[r2SCAN+D3(BJ)-ATM] Y₂Te₂Se, two-dimensional crystal: theoretical band gap = 1.3 eV
[DFT-PBE] trigonal HfZr (P3̄m1, trigonal), SL with (m, n) = (2, 2): theoretical band gap = 0.0 eV